Simulation summary

Task: estimate the hybrid DFT (HSE06) result for the N_O-C_Al associate in corundum (Al2O3) (remark: C_Al–N_O(-6) can rearrange into a lower defect; C_Al–N_O(-6) has rearranged away from the named sites; some electrons of C_Al–N_O(-6) may be the host's own; C_Al–N_O(-6) may not be converged; the host may rearrange around C_Al–N_O(-6); the host may rearrange around C_Al(-3)).
Answer: pairing energy (C_Al′′′ + N_O′ + 2 e⁻ → (C_Al-N_O)′′′′′′, positive if bound) -0.06 eV

Q: What does r²SCAN with HSE06 band edges give for Va_Cd in Na4CdU3N8 in R-3m (Δμ from equilibrium with the host's decomposition products) (remark: further charges may be stable)?
A: The defect formation energy at the valence band maximum (q = +3) is 1.47 eV, the defect formation energy at the valence band maximum (q = +2) is 2.01 eV, the defect formation energy at the valence band maximum (q = +1) is 2.59 eV, the defect formation energy at the valence band maximum (q = 0) is 3.45 eV and the defect formation energy at the valence band maximum (q = -2) is 4.29 eV.